Simulation summary

At the PBEsol level, W₂Re (Fmmm, #69) (+1% isotropic strain within the (001) plane) shows a maximum distance from Re to its first-shell neighbors of 2.742 angstrom and an ε_⊥ (normal to the (001) plane) of -0.901 %.